DFT results

r²SCAN+D3(BJ) gives Cl incorporated on the Se sublattice (site 5 of 7) in Hf3 Se7 Te1 Zr1 in P3m1 (1-in-21 replacement) a near-Fermi-level density of states (DOS, window half-width ≈ 0.4 eV) of 0.248 states/eV per atom.
optB88-vdW predicts that Hf1 N5 Ti3 Zr1 in I4mm has a near-Fermi-level density of states (DOS, window half-width ≈ 0.4 eV) of 0.430 states/eV per atom.
HSE predicts that a neutral Rh-on-Si antisite defect in Al3 Mg3 Rh1 Si2 in P31m (supercell size: 54 atoms) (remark: doubtful) has a near-Fermi-level density of states (DOS, window half-width ≈ 0.4 eV) of 0.265 states/eV per atom.
EV93 predicts that Ag4 Sn3 Sr2 Zn1 in C222 has a near-Fermi-level density of states (DOS, window half-width ≈ 0.4 eV) of 0.441 states/eV per atom.